Task: estimate the MACE-MPA-0 (machine-learned potential) result for CsMn2P2 [#139] (+0.8% isotropic strain within the (001) plane).
Answer: strain energy per atom 1.010 meV per atom and average in-plane stress (σxx + σyy)/2 (tensile > 0) 0.935 GPa

Task: estimate the r²SCAN result for MgCdW2O8 [#3] (+3.6% uniaxial deformation along [001], cell otherwise fixed).
Answer: strain energy per atom 11.68 meV per atom and uniaxial stress (tension positive) 8.964 GPa

Task: estimate the PBE+D3 result for hexagonal cadmium sulfide (uniaxial strain ε = -2.4% along [0001]).
Answer: strain energy per atom 2.949 meV per atom and uniaxial stress (tension positive) -1.407 GPa

Task: estimate the PBE+D3(BJ) result for WMoS3Te [#156] ((0001)-plane biaxial strain: +3%, cell clamped out of plane).
Answer: strain energy per atom 25.38 meV per atom and average in-plane stress (σxx + σyy)/2 (tensile > 0) 6.917 GPa

Q: What does MACE-MPA-0 (machine-learned potential) give for Pb6O [P-31c] (-2% biaxial strain in the (0001) plane)?
A: The strain energy per atom is 3.458 meV per atom and the average in-plane stress (σxx + σyy)/2 (tensile > 0) is -1.029 GPa.

Q: What does PBEsol give for Zn2Hg2Se3Te [Pm] (-2.4% uniaxial strain along [100])?
A: The strain energy per atom is 3.675 meV per atom and the uniaxial stress (tension positive) is -1.802 GPa.

Q: What does CHGNet 0.3.0 (machine-learned potential) give for TiCo6Ge3Si3 [#156] ((0001)-plane biaxial strain: -3%, cell clamped out of plane)?
A: The strain energy per atom is 25.20 meV per atom and the average in-plane stress (σxx + σyy)/2 (tensile > 0) is -12.03 GPa.

Task: estimate the LDA result for MoGeSi [I4mm] (+2.4% biaxial strain in the (001) plane, other dimensions held).
Answer: strain energy per atom 23.06 meV per atom and average in-plane stress (σxx + σyy)/2 (tensile > 0) 10.76 GPa

Task: estimate the LDA result for a sheet of WS2 (+2.4% biaxial strain in its plane).
Answer: strain energy per atom 18.33 meV per atom and mean normal membrane stress (tension positive) 4.205 N/m

Q: What does PBEsol give for Ba2TiSnO6 [P4/mmm] (+2% biaxial strain in the (100) plane)?
A: The strain energy per atom is 10.77 meV per atom and the average in-plane stress (σxx + σyy)/2 (tensile > 0) is 6.258 GPa.

Task: estimate the PET-OMat-S (machine-learned potential) result for YFe3 [#166] (+1% isotropic strain within the (0001) plane).
Answer: strain energy per atom 1.513 meV per atom and average in-plane stress (σxx + σyy)/2 (tensile > 0) 1.611 GPa

Q: What does PBEsol give for LaLuO3 [P3m1] (-1.6% biaxial strain in the (0001) plane) (remark: doubtful)?
A: The strain energy per atom is 6.622 meV per atom.

Q: What does MACE-MPA-0 (machine-learned potential) give for Ti2CSi [#25] (+1.6% isotropic strain within the (001) plane)?
A: The strain energy per atom is 4.341 meV per atom and the average in-plane stress (σxx + σyy)/2 (tensile > 0) is 3.167 GPa.

Task: estimate the MACE-MPA-0 (machine-learned potential) result for FeCoB [#46] (+0.75% isotropic strain within the (001) plane).
Answer: strain energy per atom 1.470 meV per atom and average in-plane stress (σxx + σyy)/2 (tensile > 0) 3.531 GPa

Q: What does PET-OMAD-S (machine-learned potential) give for WMoN2 [P3m1] (+2.4% uniaxial strain along [11-20])?
A: The strain energy per atom is 7.125 meV per atom and the uniaxial stress (tension positive) is 9.696 GPa.

Task: estimate the MACE-MPA-0 (machine-learned potential) result for wurtzite GaAs [P63mc] (+1.5% biaxial strain in the (0001) plane).
Answer: strain energy per atom 4.639 meV per atom and average in-plane stress (σxx + σyy)/2 (tensile > 0) 2.023 GPa

Q: What does SevenNet-0+D3(BJ) (machine-learned potential) give for Be5ZnO6 [#8] (-1% isotropic strain within the (001) plane)?
A: The strain energy per atom is 2.088 meV per atom and the average in-plane stress (σxx + σyy)/2 (tensile > 0) is -4.460 GPa.

Q: What does PET-OMat-S (machine-learned potential) give for TiNb2N3 [#139] (+2% uniaxial deformation along [110], cell otherwise fixed)?
A: The strain energy per atom is 7.452 meV per atom and the uniaxial stress (tension positive) is 10.64 GPa.

Task: estimate the PBE result for Ga5AsSb4 [#119] (+2% isotropic strain within the (110) plane).
Answer: strain energy per atom 5.280 meV per atom and average in-plane stress (σxx + σyy)/2 (tensile > 0) 1.510 GPa

Task: estimate the PET-OMAD-S+D3(BJ) (machine-learned potential) result for lead zirconate [#38] (uniaxial strain ε = -2.4% along [100]).
Answer: strain energy per atom 5.241 meV per atom and uniaxial stress (tension positive) -4.867 GPa

Q: What does PBE+D3(BJ) give for Bi2Te2Se [#166] (-1.5% isotropic strain within the (0001) plane)?
A: The strain energy per atom is 3.225 meV per atom and the average in-plane stress (σxx + σyy)/2 (tensile > 0) is -1.098 GPa.

Task: estimate the PET-MAD-S 1.6 (machine-learned potential) result for Si4CSn3 [#6] (uniaxial strain ε = +2% along [010]).
Answer: strain energy per atom 2.273 meV per atom and uniaxial stress (tension positive) 1.644 GPa

Task: estimate the PET-OMAD-S (machine-learned potential) result for Ga2NAs [#115] (under +1.12% shear between [100] and [001]).
Answer: strain energy per atom 0.522 meV per atom and σ_shear 0.823 GPa

Task: estimate the PET-OMAD-S (machine-learned potential) result for Sc2SeTe2 [#187] (+2% isotropic strain within the (0001) plane).
Answer: strain energy per atom 10.36 meV per atom and average in-plane stress (σxx + σyy)/2 (tensile > 0) 2.695 GPa

Q: What does PBE give for TaNbAsP [Cm] (+2.4% uniaxial strain along [010], other dimensions held)?
A: The strain energy per atom is 8.155 meV per atom and the uniaxial stress (tension positive) is 6.735 GPa.

Q: What does PBE give for InGa5PAs5 [#8] (+3% isotropic strain within the (010) plane)?
A: The strain energy per atom is 16.26 meV per atom and the average in-plane stress (σxx + σyy)/2 (tensile > 0) is 3.602 GPa.

Q: What does r²SCAN give for Th2N2BrCl [#11] (+1.5% isotropic strain within the (001) plane)?
A: The strain energy per atom is 3.658 meV per atom and the average in-plane stress (σxx + σyy)/2 (tensile > 0) is 1.826 GPa.

Task: estimate the SevenNet-l3i5+D3(BJ) (machine-learned potential) result for chromium(II) iodide [#4] (uniaxial strain ε = -2% along [100]).
Answer: strain energy per atom 1.585 meV per atom and uniaxial stress (tension positive) -0.879 GPa

Q: What does PBE give for Co4GeSi3 [R3] (-0.75% biaxial strain in the (0001) plane)?
A: The strain energy per atom is 1.601 meV per atom and the average in-plane stress (σxx + σyy)/2 (tensile > 0) is -2.923 GPa.

Task: estimate the LDA result for CaMoS2Cl [#119] (uniaxial strain ε = -3% along [100]) (remark: doubtful).
Answer: strain energy per atom 4.549 meV per atom

Q: What does PBE give for rutile-type zirconia (-1.5% isotropic strain within the (001) plane)?
A: The strain energy per atom is 6.113 meV per atom and the average in-plane stress (σxx + σyy)/2 (tensile > 0) is -5.068 GPa.

Q: What does r2SCAN+D3(BJ) give for In6Ga2Te3Se5 [Pm] (+1% biaxial strain in the (001) plane)?
A: The strain energy per atom is 1.461 meV per atom and the average in-plane stress (σxx + σyy)/2 (tensile > 0) is 0.778 GPa.